Computed values

Crystal  Symmetry  System  Method  Result
monoclinic BeTlCl₃ (beryllium thallium chloride)  C2/m  (110)-oriented surface, 13.6 Å thick layer  r2SCAN  theoretical band-gap energy 4.8 eV
monoclinic Ba₄In₂O (barium indium oxide)  P2₁/m  B_O defect, 1-in-4 replacement  r2SCAN  unit-cell parameter a 8.647 angstrom; length of lattice vector b 7.565 angstrom; unit cell dimension c 8.898 angstrom; average distance from the impurity site to the 4 nearest atoms 2.798 angstrom; relative change in mean atomic volume -1.256 %